Simulation summary

[r²SCAN+rVV10] a shorted capacitor of polar (Pca21) Hf0.5Zr0.5O2 (001) between N-ended TiN(111) electrodes, 8 cation planes thick, ordered alloy, rock-salt TiN strained to fit the film, abrupt single-domain model, polarization counted from cubic fluorite, with 1/2 O removed for each outermost cation at its top interface, polarized away from the top interface, at the interface that the polarization points toward (remark: not checked against measurements; the film reconstructed here): areal density of contacts from the film's Hf to the electrode's Ti = 11.4 per nm², shortest length of contacts from the film's Hf to the electrode's Ti = 3.20 Å, mean length of contacts from the film's Hf to the electrode's Ti = 3.53 Å